DFT results

Li3TaNb2Co3Al3 (space group Imm2) by PET-OMat-S+D3(BJ) (machine-learned potential) → GH 101.1 GPa, E_VRH 249.4 GPa, maximum zone-centre phonon frequency ω_max of the modelled cell 518.2 cm^-1, formation energy referenced to the F4̄3m phases of LiTaCoAl and LiNbCoAl -0.457 meV atom⁻¹, Voigt-Reuss-Hill Poisson ratio ν_VRH 0.234, aggregate compressional wave velocity VP 6.436 km/s
Ba₂TaN₃ (space group C2/c), (001) slab, 19.7 Å film by HSE06 → theoretical band-gap energy 2.8 eV
ordered Mg₀.₂Cd₀.₄Hg₀.₄S (space group Imm2), (100) slab, 6.2 Å film by HSE06 → E_vac − E_VBM 6.0 eV
Co₄PdPt₂Mn₂ (space group C2/m) by HSE06 → magnetization M 1.9 μB/atom
LaCu2InO4 (space group P-3m1) by PBEsol → V/N 16 Å^3/atom
TaPtS₂Se₂ (space group P3m1), Nb substitutional on Ta (NbTa), 1 in 4 by r2SCAN+rVV10 → unit-cell parameter a 3.529 Å, unit-cell edge length c 11.65 Å, average distance from the dopant site to its 6 nearest neighbors 2.566 Å, change in average atomic volume 0.000 %
Sr₂Ag₆In (space group P3̄m1), (101̄0) slab, 15.9 Å film by r²SCAN → specific surface energy 0.7 J/m²
Ba2TiMnSe6, (10-10) film, about 12 Å thick, with Te for the outermost Se by LDA → magnetization M 0.3 μB/atom